| crystal | symmetry | system | theory | remark | result |
|---|---|---|---|---|---|
| cubic tungsten (W) | Im-3m, No. 229 | tensile axis ∥ [221], all other σij = 0 | r2SCAN | - | stiffness of the softest long-wavelength acoustic mode at a tensile strain of 22.5% 16.9 GPa |
| cubic iridium (Ir) | Fm-3m, No. 225 | pure shear stress on the (110) plane in the [001] direction | r2SCAN | - | minimum eigenvalue of the acoustic tensor at 7% shear strain 151.7 GPa; minimum eigenvalue of the acoustic tensor at 10.5% shear strain 116.8 GPa |
| monoclinic gallium oxide (Ga2O3) | C2/m, No. 12 | β-gallia structure, lattice parameters b < c < a, monoclinic angle 104°, compressed in the [100] direction with transverse and shear stresses relaxed | r2SCAN | - | smallest eigenvalue ρv² of the acoustic tensor under 8% compressive strain 9.2 GPa |
| RuAl | Pm-3m | in compression along [111], other stresses relaxed | r2SCAN | - | smallest eigenvalue ρv² of the acoustic tensor under 8% compressive strain 81.6 GPa; smallest eigenvalue ρv² of the acoustic tensor under 10% compressive strain 69.7 GPa |
| cubic molybdenum (Mo) | Im-3m, No. 229 | under equibiaxial tensile strain in the (111) plane, relaxed along the normal | r2SCAN | past the first instability in r2SCAN | minimum acoustic tensor eigenvalue ρv² under 6% biaxial strain 61.2 GPa; minimum acoustic tensor eigenvalue ρv² under 10% biaxial strain 43.7 GPa; minimum acoustic tensor eigenvalue ρv² under 16% biaxial strain 25.0 GPa |
| cubic copper (Cu) | Fm-3m, No. 225 | uniaxial deformation normal to the (111) planes, Poisson effect suppressed | r2SCAN | - | stiffness of the softest long-wavelength acoustic mode at a tensile strain of 12% 3.7 GPa; stiffness of the softest long-wavelength acoustic mode at a tensile strain of 15% -1.2 GPa |
| cubic carbon (C) | Fd-3m, No. 227 | tensile axis ∥ [110], all other σij = 0 | r2SCAN | past the first instability in r2SCAN | stiffness of the softest long-wavelength acoustic mode at a tensile strain of 20% -21.2 GPa |
| monoclinic hafnium oxide (HfO2) | P21/c, No. 14 | baddeleyite phase, a < b < c, β = 100°, under hydrostatic tensile stress | r2SCAN | - | stiffness of the softest long-wavelength acoustic mode at 3% mean linear strain -1.1 GPa |
| cubic ruthenium monosilicide (RuSi) | Pm-3m, No. 221 | tensile axis ∥ [110], all other σij = 0 | r2SCAN | past the first instability in r2SCAN | stiffness of the softest long-wavelength acoustic mode at a tensile strain of 7.5% 53.9 GPa; stiffness of the softest long-wavelength acoustic mode at a tensile strain of 12.5% 30.6 GPa; stiffness of the softest long-wavelength acoustic mode at a tensile strain of 20% 6.6 GPa |
| cubic titanium nitride (TiN) | Fm-3m, No. 225 | relaxed [111] tensile loading at a fixed hydrostatic pressure of −2 GPa, stress and strain measured from equilibrium at that pressure | r2SCAN | - | stiffness of the softest long-wavelength acoustic mode at a tensile strain of 10% 110.0 GPa; stiffness of the softest long-wavelength acoustic mode at a tensile strain of 12.5% 82.0 GPa |
| cubic cobalt disilicide (CoSi2) | Fm-3m, No. 225 | C1 (fluorite) structure, fully relaxed tensile deformation in the [221] direction | r2SCAN | - | stiffness of the softest long-wavelength acoustic mode at a tensile strain of 7.5% 23.9 GPa |
| cubic nickel monoaluminide (NiAl) | Pm-3m, No. 221 | pure shear stress on the (123) plane in the [-1-11] direction | r2SCAN | - | minimum eigenvalue of the acoustic tensor at 35% shear strain 16.1 GPa |
| tetragonal molybdenum disilicide (MoSi2) | I4/mmm, No. 139 | C11b structure, [001] tension at a constant hydrostatic pressure of 4 GPa, other stress components relaxed, stress and strain relative to the hydrostatic state | r2SCAN | - | stiffness of the softest long-wavelength acoustic mode at a tensile strain of 10% 100.0 GPa |
| trigonal silica (SiO2) | P3121, No. 152 | alpha-quartz form, pure shear stress on (10-11) along [-12-10], cell otherwise relaxed | r2SCAN | the indices depend on the axes' setting, which may be turned 180° about c from the usual one | minimum eigenvalue of the acoustic tensor at 33.2% shear strain 12.2 GPa |
| hexagonal tantalum nitride (TaN) | P-6m2, No. 187 | structure type WC, shear plane (0001), shear direction [1-100], constant 8 GPa confining pressure, otherwise relaxed, stress and strain zeroed after hydrostatic loading | r2SCAN | - | minimum eigenvalue of the acoustic tensor at 14% shear strain 72.8 GPa |
| cubic gallium arsenide (GaAs) | F-43m, No. 216 | tensile axis ∥ [221], all other σij = 0 | r2SCAN | - | stiffness of the softest long-wavelength acoustic mode at a tensile strain of 15% 12.2 GPa |
| orthorhombic titanium disilicide (TiSi2) | Fddd, No. 70 | C54 cell with b < a < c, fully relaxed shear deformation in the (001)[010] slip system | r2SCAN | past the first instability in r2SCAN | minimum eigenvalue of the acoustic tensor at 24.5% shear strain -92.3 GPa |
| hexagonal silicon carbide (SiC) | P63mc, No. 186 | 4H polytype, uniaxial strain perpendicular to (0001), fixed lateral lattice parameters | r2SCAN | - | stiffness of the softest long-wavelength acoustic mode at a tensile strain of 12% 113.4 GPa |
| rhombohedral lithium tantalate (LiTaO3) | R3c, No. 161 | LiNbO3-type phase, under pure shear stress on (0001) along [-1100] | r2SCAN | past the first instability in r2SCAN | minimum eigenvalue of the acoustic tensor at 17.5% shear strain -17.2 GPa |
| rhombohedral alumina (Al2O3) | R-3c, No. 167 | corundum phase, [2-1-10] compression, transverse and shear stresses relaxed | r2SCAN | - | smallest eigenvalue ρv² of the acoustic tensor under 12% compressive strain 9.3 GPa |
| hexagonal aluminum nitride (AlN) | P63mc, No. 186 | hexagonal wurtzite, hydrostatic pressure held at 4 GPa, stretched along [2-1-10], other stresses kept at their hydrostatic values, stress and strain zeroed after pressurization | r2SCAN | - | stiffness of the softest long-wavelength acoustic mode at a tensile strain of 15% 18.0 GPa |
| cubic tantalum (Ta) | Im-3m, No. 229 | pure shear stress on the (110) plane in the [001] direction | r2SCAN | - | minimum eigenvalue of the acoustic tensor at 10.5% shear strain 34.9 GPa; minimum eigenvalue of the acoustic tensor at 14% shear strain 28.3 GPa |
| hexagonal cobalt (Co) | P63/mmc, No. 194 | under uniaxial compression along [10-10], all other stress components relaxed | PBEsol | - | smallest eigenvalue ρv² of the acoustic tensor under 8% compressive strain 18.9 GPa |
| rhombohedral lithium niobate (LiNbO3) | R3c, No. 161 | LiNbO3-type phase, compressed in the [0001] direction under uniaxial stress conditions | r2SCAN | past the first instability in r2SCAN | smallest eigenvalue ρv² of the acoustic tensor under 18% compressive strain -50.5 GPa; smallest eigenvalue ρv² of the acoustic tensor under 20% compressive strain -96.9 GPa; smallest eigenvalue ρv² of the acoustic tensor under 22% compressive strain -176.5 GPa; smallest eigenvalue ρv² of the acoustic tensor under 28.5% compressive strain -329.2 GPa |